Computed values

DFT-HSE06 predicts that Ga₄SbAs₃ in Pm has a crystal density of 5.339 g cm⁻³ and a mean NN distance of 2.479 angstrom.

DFT-PBEsol predicts that YAgSi in P63/mmc has a crystal density of 6.224 g cm⁻³, a mean NN distance of 2.702 angstrom, a cell parameter a of 4.329 angstrom, a c-axis length of 7.395 angstrom and an average nearest-neighbor distance at the 3-coordinate Ag site of 2.499 angstrom.

DFT-PBEsol gives Sr3CoPtO6 in R-3c a crystal density of 6.976 g cm⁻³, a mean NN distance of 2.143 angstrom, a cell parameter a of 9.485 angstrom, a c-axis length of 11.23 angstrom and an average nearest-neighbor distance at the 4-coordinate Co site of 2.167 angstrom.

DFT-r2SCAN predicts that LuRhH6 in R-3m has a crystal density of 7.493 g cm⁻³, a mean NN distance of 1.722 angstrom, a cell parameter a of 4.339 angstrom, a c-axis length of 11.58 angstrom and an average nearest-neighbor distance at the 12-coordinate Lu site of 2.389 angstrom.

DFT-PBEsol gives LaOs₂Ge₂ in I4/mmm a crystal density of 11.98 g cm⁻³, a mean NN distance of 2.619 angstrom, a cell parameter a of 4.248 angstrom, a c-axis length of 10.21 angstrom and an average nearest-neighbor distance at the 16-coordinate La site of 3.302 angstrom.

r2SCAN+rVV10 predicts that GaBP₂ in Aem2 has a crystal density of 3.001 g cm⁻³, a mean NN distance of 1.954 angstrom, a cell parameter a of 7.148 angstrom, a lattice parameter b of 7.297 angstrom, a c-axis length of 6.047 angstrom and an avg. 1NN shell distance (P site) of 1.869 angstrom.

DFT-r2SCAN gives Ir₂Si in P6̄2m a crystal density of 16.34 g cm⁻³, a mean NN distance of 2.360 angstrom, a cell parameter a of 6.190 angstrom, a c-axis length of 3.791 angstrom and an avg. 1NN shell distance (Ir site) of 2.663 angstrom. Experimentally, Ir2Si (Pnma) has a density of 17.066 g/cm³ (X-ray).

r2SCAN+D3(BJ) gives HfSnPtSe₆ in P3m1 a crystal density of 7.346 g cm⁻³, a mean NN distance of 2.626 angstrom, a cell parameter a of 3.757 angstrom, a c-axis length of 17.87 angstrom and an average nearest-neighbor distance at the 3-coordinate Se site of 2.626 angstrom.

DFT-r2SCAN predicts that Hf₃Nb in Cmcm has a crystal density of 12.35 g cm⁻³, a mean NN distance of 2.955 angstrom, a cell parameter a of 7.877 angstrom, a lattice parameter b of 9.213 angstrom, a c-axis length of 4.656 angstrom and an average nearest-neighbor distance at the 8-coordinate Hf site of 3.053 angstrom.

DFT-PBEsol gives Ru5Sn2Si in I4/mmm (remark: doubtful) a crystal density of 10.83 g cm⁻³, a mean NN distance of 2.632 angstrom, a cell parameter a of 4.250 angstrom, a c-axis length of 13.09 angstrom and an avg. 1NN shell distance (Ru site) of 2.773 angstrom.

r2SCAN+D3(BJ) gives HfZr₂SnTe₈ in P2/m a crystal density of 6.555 g cm⁻³, a mean NN distance of 2.896 angstrom, a cell parameter a of 7.078 angstrom, a lattice parameter b of 3.979 angstrom, a c-axis length of 13.50 angstrom and an interaxial angle β in the conventional cell of 90.07 degrees.

DFT-PBEsol gives Cs2SiF6 in Fm-3m a crystal density of 3.942 g cm⁻³, a mean NN distance of 2.034 angstrom, a cell parameter a of 8.825 angstrom and an average nearest-neighbor distance at the 6-coordinate Si site of 1.713 angstrom. As measured, it has a = 8.89 Å (K2PtCl6 type (J1_1)).